Task: estimate the r²SCAN+U+rVV10 shifted to the HSE06 gap result for (H3O)FeMo2O8·2H2O (space group P1).
Answer: n(0) 1.91, optical permittivity ε_opt 3.63, 589 nm refractive index 1.96, static electronic birefringence 0.101, birefringence Δn at 589 nm 0.117 and Abbe value 25

Task: estimate the r2SCAN meta-GGA result for CsCa(CO3)F (space group P-62m).
Answer: average Cs Bader charge 0.89 e, average Ca Bader charge 1.66 e, average C Bader charge 2.34 e, average O Bader charge -1.35 e and average F Bader charge -0.86 e

Task: estimate the r²SCAN+rVV10 result for CeIBr3 (space group C2/m).
Answer: hole density-of-states effective mass 13 m₀, VB effective density of states at 300 K 1.1e+21 per cm³ and energy separation between the two highest valence bands 0.00 eV

Task: estimate the r²SCAN+rVV10 result for Sn3SbAs2 (space group Fmm2).
Answer: magnitude of CQ(As) 36.4 MHz and highest ν_NQR(As) 18.7 MHz